XeF2 adsorbed on bare Al(111), coverage 0.91 per nm², reacted: split into Xe (unbound) and 2 × F (on Al), 2 Xe-F bonds opened by r2SCAN+rVV10 → nonlocal dispersion contribution to the adsorption energy -0.13 eV